Simulation summary

## bare TiN(100) surface versus an amorphous Al₂O₃ surface with 7.2 OH per nm², initial uptake of bis(cyclopentadienyl)dihydridomolybdenum after the inhibitor (dimethylamino)trimethylsilane (100 Pa; a layer with a one-molecule gap in each cell wherever it stays), gas-phase precursor at a pressure of 10 Pa
transition-state theory on optB88-vdW//r2SCAN+rVV10 (no better than guessing on published processes) results
remark: r2SCAN+rVV10 missed its lab check on sticking probabilities; first steps on ideal surfaces, not a film's selectivity; one patch of a glass that a learned potential made; the slab has a lower form; this approach missed its lab check on selectivity
decades of uptake selectivity, TiN(100) over Al₂O₃, at 150 °C: 17.2